Simulation summary

Si: the Si(001) surface with 4 O and 1 H added, structure a54b88
functional: r2SCAN
energy referenced to the starting point: -7.84 eV